First-principles data

compound  space group  theory  volume [Å³/atom]
HfNb2Zr3Zn6  Cmm2  PBEsol  16.8